Calculated properties

strontium trisulfide in Aea2, (100)-oriented surface, 6.7 Å thick film | PBEsol | ionization potential 4.73 eV
CaAl2Se4 in I422, (100)-oriented surface, 3.7 Å thick film | SCAN | ionization potential 6.20 eV
NpSeO5, 2D slab | PBEsol | ionization potential 5.58 eV
Fr5Br4I in Immm, (100)-oriented surface, 5.2 Å thick film | HSE06 | ionization potential 5.83 eV
CsCdAs, (100) film, about 9 Å thick (on the ordered crystal's own axes), with P for the outermost As | LDA | ionization potential 2.68 eV
GeSc2Te4 in I-4m2, (100)-oriented surface, 8.7 Å thick film | HSEsol | ionization potential 5.07 eV
Al4AsSb3 in P3m1, (11-20)-oriented surface, 4.3 Å thick film | HSE06 | ionization potential 5.81 eV
Tl2ReCl2Br4 in C2/m, (001)-oriented surface, 11.8 Å thick film | HSE06 (remark: not the ground state) | ionization potential 6.74 eV
Rb2Cd2SSe2 in C2/m, (110)-oriented surface, 8.1 Å thick film | AM05 | ionization potential 4.03 eV
GaAlSb2 in Pmn21, (100) surface, 17.3 Å film | rev-vdW-DF2 | ionization potential 4.79 eV
RbAuC2 in P4/mmm, (110)-oriented surface, 6.3 Å thick film | HSE12+SOC | ionization potential 5.46 eV
MgHg4SeTe4 in Imm2, (010)-oriented surface, 6.8 Å thick film | PBEsol | ionization potential 4.86 eV
LuAgTe2 in P-421m, (100)-oriented surface, 6.9 Å thick film | PBEsol | ionization potential 5.46 eV
ZnGaAsS in R3m, (11-20)-oriented surface, 13.7 Å thick film | r²SCAN+D3(BJ) | ionization potential 5.53 eV
BaFeTeO6 in P312, (11-20)-oriented surface, 5.1 Å thick film | HISS | ionization potential 8.70 eV
Bi2S2Se in Immm, (010)-oriented surface, 11.1 Å thick film | r2SCAN | ionization potential 5.33 eV